| crystal | space group | method | result |
|---|---|---|---|
| Rb2MoS3 | P-1 | r²SCAN+rVV10 | hole effective mass at 15 degrees from the crystallographic a direction 3.1 m₀; m*$_{h}$ (19° off [1$\bar{1}$$\bar{1}$]) 5.2 m₀; hole effective mass at 22° from the normal to the ac plane 8.6 m₀ |
| CsPaSe$_{3}$ | Pm$\bar{3}$m | HSE06 | computed min. direct gap 1.58 eV; computed band gap in the presence of spin-orbit coupling 1.25 eV; computed min. direct gap (incl. SOC) 1.25 eV |
| LaNbRuGe$_{2}$ | I$\bar{4}$m2 | r2SCAN | mean Bader charge on lanthanum atoms 1.49 e; mean Bader charge on niobium atoms 1.02 e; mean Bader charge on ruthenium atoms -0.76 e; mean Bader charge on germanium atoms -0.87 e |
| HoHTe | P$\bar{6}$m2 | r2SCAN | V/N 19 A^3/atom |
| NiAu$_{14}$In | Amm2 | r2SCAN | maximum ρλ over the transport axes 17.0 ×10⁻¹⁶ Ω m² |
| Cu2Au8Sn | C2/m | r2SCAN | total DOS at the Fermi energy calculated with SOC 0.27 per eV per atom |
| CsBiFeCl$_{6}$ | C2 | r²SCAN+U+rVV10 shifted to the HSE06 gap | refractive index n for 589 nm light polarised at 6° to the c axis 1.81; refractive index n$_{b}$ at 589 nm 1.85; n(589 nm) nearly ⊥ bc 1.85 |
| MgHfCoPt | F-43m | r2SCAN | total DOS at the Fermi energy calculated with SOC 0.31 per eV per atom; SOC-corrected cohesive energy 5.06 eV per atom |
| Sr$_{5}$Ca$_{3}$Mn$_{6}$Fe$_{2}$O$_{24}$ | Pm | r²SCAN+U | shortest Mn–O bond length 1.88 Å; shortest Fe–O bond length 1.89 Å; shortest Ca–O bond length 2.38 Å; shortest Sr–O bond length 2.46 Å |
| elpasolite K$_{2}$LiInF$_{6}$ | - | r2SCAN | number of 2p electrons per fluorine atom in filled states 5.7; occupied F 2p band center relative to the valence band maximum -0.93 eV |
| Fr$_{2}$AuBr$_{7}$ | I4/mmm | r2SCAN | r2SCAN gap without SOC 1.40 eV |
| TlPm(SO4)2 | C2/m | r2SCAN | V/N 18 A^3/atom |
| Mg$_{8}$Ni$_{2}$Pd | C2/m | r2SCAN | free-carrier plasma energy without interband screening 5.39 eV; lowest bare plasma energy over all polarisations 4.95 eV; position of the lowest plasmon resonance 12.32 eV; plasmonic quality factor −ε$_{1}$/ε$_{2}$ at 633 nm 0.39; α$_{s}$ (opaque sample) 29 %; T$_{vis}$ of a 10 nm film 19 % |
| KFe$_{2}$(HSeO$_{3}$)(SeO$_{3}$)$_{3}$ | P2 | r²SCAN+U | computed min. direct gap 2.48 eV |
| Ta2Nb5Co6 | R-3m | r2SCAN | maximum ρλ over the transport axes 26.9 ×10⁻¹⁶ Ω m² |
| MgZr7H16 | Fm-3m | r2SCAN | ΔE$_{f}$ -0.6 eV per atom |
| ZnRuTeO$_{6}$ | P4$_{2}$nm | r2SCAN | dE_g/dP -3.6 meV/GPa; computed band-gap deformation potential dE_g/d ln V 0.74 eV; computed volume deformation potential of the minimum direct band gap 0.50 eV; relative change in magnetic moment per unit volumetric strain, (dM/M)/(dV/V) 0.26; bulk modulus 203 GPa |
| Sr$_{3}$UO$_{6}$ (tristrontium uranate) | P2$_{1}$/c | r2SCAN | energy spacing of the two uppermost valence bands 0.00 eV |
| Sr4Pd | Pm-3m | r2SCAN | interband part of Im ε(ω) at a photon energy of 0.5 eV 44; interband part of Im ε(ω) at a photon energy of 0.75 eV 33; interband part of Im ε(ω) at a photon energy of 1 eV 31; interband part of Im ε(ω) at a photon energy of 1.25 eV 22; interband part of Im ε(ω) at a photon energy of 1.5 eV 13; interband part of Im ε(ω) at a photon energy of 2 eV 4.4 |
| Sr$_{4}$SiAs$_{4}$ | P4$_{2}$/nmc | r²SCAN+rVV10 | average volume of strontium atoms by Bader partitioning 20.5 Å^3; average volume of silicon atoms by Bader partitioning 13.3 Å^3; average volume of arsenic atoms by Bader partitioning 40.4 Å^3 |
| LaNbO$_{4}$ (lanthanum niobate) | Cmc2$_{1}$ | r2SCAN | unsigned quadrupole coupling constant (QCC) of Nb 44.4 MHz; frequency of the uppermost Nb NQR line 7.25 MHz |
| SrPdSi$_{3}$ | I4mm | r2SCAN | shortest Pd–Si bond length 2.44 Å; shortest Sr–Si bond length 3.23 Å |
| Ba$_{2}$ZrSnO$_{6}$ | Fm$\bar{3}$m | r²SCAN + spin-orbit coupling | valence-band spin-orbit splitting Δ$_{SO}$ 0.018 eV; spin-orbit-induced spin splitting in the valence band 0.00 meV; valence-band spin-splitting constant 0.00 eV Å; conduction-band spin splitting 0.00 meV; conduction-band spin-splitting constant α 0.00 eV Å |
| Rb$_{2}$MgUTe$_{4}$ | P2/m | r²SCAN+rVV10 | ΔE$_{f}$ -1.2 eV per atom |